Calculated properties

Calculations on the reaction C3H9Si* + H2O → C3H10Si + OH* at a full inhibitor layer of chlorotrimethylsilane (bound by SiMe3Cl → SiC3H9* + Cl*; 2.0 per nm²) on clean W(110) (1.48 nm² surface unit cell) with r2SCAN+rVV10 (remark: this method missed its lab check on layers' densities and losses; includes a rearrangement of the surface; the products lie above the transition state) yield a reaction barrier from the adsorbed state of 0.38 eV.

Calculations on wurtzite Al₀.₇₅Sc₀.₂₅N doped with 8.33% Y on the cation sites (Al₃₂Sc₁₂Y₄N₄₈ SQS (one configuration), (0001) film strained biaxially by +2%, homogeneous +P to -P or reverse switching through the layered hexagonal structure) with r2SCAN+rVV10 yield a transition-state volume per cation of 21.72 Å3, a c/a at the transition state of 1.335 and a calculated energy band gap (at the transition state) of 1.84 eV.

Calculations on hexafluorobutadiene adsorbed on bare α-quartz SiO2(0001), closed by siloxane bridges (coverage 0.70 × 10¹⁴ cm⁻², molecular state) with HSE06-D3//r2SCAN+rVV10 (remark: not checked against measurements) yield an adsorption energy, negative when adsorption is favourable of -0.36 eV.

Calculations on the copper–lanthanum neutral-atom pair in isolation (energetically lowest electronic state obtained) with scalar-relativistic r2SCAN yield an energy difference ΔE between the second-lowest and lowest electronic configurations found at a separation of 0.9 Å of 0.75 eV, an energy difference ΔE between the second-lowest and lowest electronic configurations found at a separation of 1.3 Å of 0.98 eV, an energy difference ΔE between the second-lowest and lowest electronic configurations found at a separation of 1.4 Å of 0.89 eV, an energy difference ΔE between the second-lowest and lowest electronic configurations found at a separation of 1.5 Å of 0.75 eV, an energy difference ΔE between the second-lowest and lowest electronic configurations found at a separation of 1.6 Å of 0.62 eV and an energy difference ΔE between the second-lowest and lowest electronic configurations found at a separation of 1.8 Å of 0.37 eV.

Calculations on the reaction Ru(cymene)(chd)* → Ru(cyclo[C(C(CH3)2)CHCHC(CH3)CHCH])(chd)* + H* on Ru(0001) precovered with 5.7 NH per nm² (1.59 nm² cell, chd: 1,3-cyclohexadiene, cymene: p-cymene) with RPBE//rev-vdW-DF2 (remark: the barrier may be too high, as the path starts above the reactants' lowest state; any barrier to entering the layer is left out) yield a TS energy vs. gas-phase reactant of 2.90 eV.

Calculations on O vacancy in the vicinity of the a-InGaZnO₄/a-Al₂O₃ interface (2.0 Å into the amorphous Al2O3 from interface 2, total charge +2, reaction: H in the O vacancy + H on a nearby anion → the vacancy + H2) with r2SCAN + harmonic transition-state theory (remark: one path at one site in one model; may include a change elsewhere in the stack; an end point may not be fully relaxed; the reactants have a lower arrangement; only H's modes are counted, with one too many at the saddle; no tunnelling; not checked against measurements) yield a forward H/D kinetic isotope effect at 125 °C of 1.4 and a forward H/D kinetic isotope effect at 400 °C of 1.1.

With r2SCAN-D4//PBE0-D3(BJ), we obtain for the gas-phase reaction SeMe(nPr) → SeMe + nPr a bond dissociation energy at 298 K (as an enthalpy) of 236.1 kJ mol⁻¹.

With r²SCAN, we obtain for the hcp Ru(0001) / D019 Al3Y(0001) junction (sequence from the lowest layer up, 16:3 near-coincidence of surface cells, strains within 0.4%, 30° rotation between one crystal's close-packed rows and the next's) (remark: an idealized interface) an interface interlayer spacing, Ru below, Al₃Y above of 2.22 Å, a nearest-neighbour Ru–Al distance from the lower Ru to the upper Al₃Y of 2.43 Å and a nearest-neighbour Ru–Y distance from the lower Ru to the upper Al₃Y of 2.70 Å.